Compound, Space group, Method, Result
monoclinic HfWTi2Si4, Pm, GGA-PBEsol, lowest optical phonon frequency at Γ (imaginary shown as negative) 113.7 cm^-1
CsBrCl2, R-3m, HSE, theoretical electronic band gap 3.84 eV